First-principles data

Ge5S4Se2Sn (P-3m1, No. 164) was studied in PBEsol, where its VRH shear modulus G equals 47.48 GPa, its aggregate Young's modulus Y (VRH) equals 115.5 GPa, its second-order elastic constant C11 equals 126.7 GPa, its second-order elastic constant C12 equals 28.26 GPa, its second-order elastic constant C13 equals 47.81 GPa and its second-order elastic constant C33 equals 110.3 GPa.
Within HSE06, Ba2H2Se (P-3m1, No. 164) (pressure: 2 GPa) is found to have a calculated minimum direct band gap of 3.193 eV.
CdGaInO4 (Imma, No. 74) was studied in HSE06, where its calculated bandgap equals 2.7 eV.
Ag6InSb (P-6m2, No. 187) was studied in LDA, where its electronic density of states near the Fermi level (within about 0.2 eV) equals 0.274 states/eV per atom.
HgZn3Te4 (Cm) was studied in Stillinger-Weber (force field), where its VRH shear modulus G equals 19.81 GPa, its aggregate Young's modulus Y (VRH) equals 52.81 GPa, its max. Γ phonon freq. (computed cell) equals 272.3 1/cm, its Hill-averaged Poisson ratio equals 0.333, its polycrystalline longitudinal sound velocity equals 3.527 km/s and its speed of sound (shear waves, polycrystal) equals 1.765 km/s.
Within optB88-vdW, Sn2CN4 (Aea2) (remark: doubtful) is found to have a hole effective mass (harmonic mean over directions) of 2.210 m₀.
Within PET-OMAD-S (machine-learned potential), PbTiS3 (P4mm) (remark: doubtful: it relaxed to a cell whose proportions differ from the given one's by over 8%) is found to have a cell volume per atom of 22 A^3/atom.
HgS2Se2Zn3 (Pm, No. 6) (uniaxially strained by +2% along [100]) was studied in PBEsol, where its cell volume per atom equals 22 A^3/atom.